At the rev-vdW-DF2 level, the reaction MoF2* + H* → MoF* + HF* on Mo(111) shows a Mo-F distance in the transition state (breaking bond) of 3.88 Å, a F-H distance in the transition state (forming bond) of 1.15 Å, a magnitude of the transition state's imaginary frequency (rigid slab) of 827 cm-1, a net Bader charge on the adsorbate in the transition state of -0.89 e and a zero-point correction to the forward barrier of -0.08 eV.